{"formula": "BaYMnTe4", "sg": "P21/m", "xc": "r2SCAN+rVV10", "VB1–VB2 splitting in the spin channel of the VBM [eV]": 0.01}
{"formula": "PuCl4F", "sg": "I4/m", "xc": "r2SCAN+rVV10", "VB1–VB2 splitting in the spin channel of the VBM [eV]": 0.02}
{"formula": "IrNd2K2O7", "sg": "R-3c, No. 167", "xc": "r2SCAN", "VB1–VB2 splitting in the spin channel of the VBM [eV]": 0.00}
{"formula": "Rb4RuO4", "sg": "C2/m", "xc": "r2SCAN", "VB1–VB2 splitting in the spin channel of the VBM [eV]": 0.00}
{"formula": "VNiTl2F6", "sg": "Fm-3m, No. 225", "xc": "r2SCAN+U", "VB1–VB2 splitting in the spin channel of the VBM [eV]": 0.00, "separation of the valence-band edges of the two spin channels [eV]": 2.59}
{"formula": "FeYGe2O7", "sg": "C2/m, No. 12", "xc": "r2SCAN+U", "VB1–VB2 splitting in the spin channel of the VBM [eV]": 0.00}
{"formula": "YbCs2F5", "sg": "C2/m, No. 12", "xc": "r2SCAN", "VB1–VB2 splitting in the spin channel of the VBM [eV]": 0.00, "separation of the valence-band edges of the two spin channels [eV]": 0.94}
{"formula": "Sn2NiF6", "sg": "C2/c, No. 15", "xc": "r2SCAN+U", "VB1–VB2 splitting in the spin channel of the VBM [eV]": 0.06}
{"formula": "Sr2Sb", "sg": "P4/nmm, No. 129", "xc": "r2SCAN+rVV10", "VB1–VB2 splitting in the spin channel of the VBM [eV]": 0.74}
{"formula": "Rb2KCrF6", "sg": "I4/m", "xc": "r2SCAN+U", "VB1–VB2 splitting in the spin channel of the VBM [eV]": 0.00, "separation of the valence-band edges of the two spin channels [eV]": 2.34}
{"formula": "Ni2SrCs3F9", "sg": "P-3m1, No. 164", "xc": "r2SCAN+U", "VB1–VB2 splitting in the spin channel of the VBM [eV]": 0.00}
{"formula": "MoSmO4", "sg": "C2/c, No. 15", "xc": "r2SCAN+U", "VB1–VB2 splitting in the spin channel of the VBM [eV]": 0.08}
{"formula": "UPbLi2Se4", "sg": "P2/m, No. 10", "xc": "r2SCAN", "VB1–VB2 splitting in the spin channel of the VBM [eV]": 0.23}
{"formula": "MoSc3Na3O8", "sg": "C2/m, No. 12", "xc": "r2SCAN+U", "VB1–VB2 splitting in the spin channel of the VBM [eV]": 0.07}
{"formula": "Cs2SrMnCl6", "sg": "Fm-3m", "xc": "r2SCAN+U+rVV10", "VB1–VB2 splitting in the spin channel of the VBM [eV]": 0.00}
{"formula": "IrTb2Ba3O9", "sg": "P-3m1, No. 164", "xc": "r2SCAN", "VB1–VB2 splitting in the spin channel of the VBM [eV]": 0.05}